PBEsol predicts that the band of the O-H stretch of weakly hydrogen-bonded OH bonded to Si (one mode per cell) at the reacting site after the step Zn-O-H* + Hf(NMe2)4 → Zn-O-Hf(NMe2)3* + HNMe2 (earlier: ZnMe2 binds at O-H and loses Me as CH4, then H2O replaces the grafted group's Me with OH, releasing CH4) on hydroxylated α-cristobalite SiO2(101) (single silanols, 4.9 OH/nm²) (1.6 nm² cell) (remark: not checked against measurements; the product may have lower forms) has an infrared intensity I_⊥ (per cell, field perpendicular to the surface plane) of 19 km/mol.